Calculated properties

1. AlInPSb (space group R3m, rhombohedral), neutral Sb vacancy (V_Sb), 28-atom simulation cell, with respect to the elemental phases: GGA-PBE (remark: doubtful: it includes the strain energy of another functional's geometry) ΔEf -0.32 eV
2. rock-salt ZrN (space group Fm-3m), (110) surface, 6.4 Å film: GGA-PBE vacuum work function 2.86 eV [measured: ZrN (Fm-3m): work function 3.9 eV]
3. BiSb3SeTe5 (space group Cm): GGA-PBE conduction-band effective mass 0.13 m₀
4. VNbTa2Ti4Si8 (space group Cmmm, orthorhombic): r2SCAN+SOC density of states within about 0.4 eV of the Fermi energy 0.505 states/eV per atom
5. ZrHfSe6 (space group Pm, monoclinic), nanosheet, 1 monolayer: LDA (remark: doubtful) ionization potential (IP) 5.49 eV
6. HZO (space group Cmmm, orthorhombic), neutral Hf vacancy (V_Hf), calculated in a cell of 24 atoms: GGA-PBE average outward movement of the atoms coordinating the defect site 0.253 Å, displacement d_max of the most displaced host atom 0.597 Å
7. luzonite-type Ga3InP4: AM05 mean atomic volume 21.8 Å³/atom
8. VNb2Mo3S12, nanosheet: PET-OMAD-S (machine-learned potential) ΔHf -1.03 eV per atom
9. MnCoF4 (space group Cmm2), S substituting for F (next to 2 Co and 1 Mn), 1 in 16: GGA-PBE net spin magnetization integrated over the cell 1.01 μB, largest local spin magnetic moment μ_spin 4.553 μB
10. KB3H3 (space group Fm-3m, cubic): SCAN ΔHf -0.35 eV per atom
11. SnMgAs2 (space group R3m, rhombohedral): GGA-PBE (remark: doubtful) density of states within about 0.2 eV of the Fermi energy 0.076 states/eV per atom
12. GeSi2C2Sn (space group I-4m2, tetragonal), neutral Ge vacancy (V_Ge), calculated in a cell of 54 atoms: r²SCAN density of states within about 0.4 eV of the Fermi energy 0.089 states/eV per atom
13. La2ScInO6 (space group P21/c): GGA-PBE mean atomic volume 14.1 Å³/atom
14. Pt3Se2Te4 (space group Cm, monoclinic), (010) surface, film thickness 7.9 Å: r2SCAN+SOC density of states within about 0.2 eV of the Fermi energy 0.475 states/eV per atom
15. potassium nitrate (space group R3m, rhombohedral), substitutional Na on the K site (Na_K), on 1 of 7 sublattice sites: HSE06@PBE theoretical max. energy gap near EF 5.093 eV, theoretical highest occupied to lowest unoccupied eigenvalue gap 5.093 eV
16. SnPb2Si3Ge6 (space group Cm): GGA-PBEsol mean atomic volume 25.5 Å³/atom
17. Al7InP4As2Sb2 (space group Cm): GGA-PBE conduction-band effective mass 0.22 m₀
18. gallium arsenide, (110) surface, film thickness 10.1 Å: RPBE (remark: doubtful: it includes the strain energy of another functional's geometry) surface energy per unit area 0.45 J m⁻² [measured: surface energy 0.76 J/m² (single crystal, (110) face, double cantilever beam)]
19. TiZrSi2 (space group Pmc21, orthorhombic), (010) surface, film thickness 5.2 Å: GGA-PBE density of states within about 0.2 eV of the Fermi energy 1.243 states/eV per atom
20. vacancy-ordered double perovskite Rb2TeCl6 (space group Fm-3m), (111) surface, 18.3 Å film: LDA (remark: doubtful: it includes the strain energy of another functional's geometry) surface energy per unit area 0.11 J m⁻²
21. LiNS3 (space group R-3c, rhombohedral): LDA ΔHf -0.19 eV per atom
22. TiCl3, Pb substituting for Ti in a sheet, 25% Pb: GGA-PBE vacuum work function 5.38 eV
23. Mo (space group Im-3m), (111) surface, 7.2 Å film: SCAN vacuum work function 4.13 eV [measured: work function 4.36 eV (bcc, single crystal, (111) face)]
24. FeNi3 (space group I4/mmm, tetragonal), (100) surface, film thickness 5.2 Å: GGA-PBEsol net magnetic moment μ 1.22 μB per atom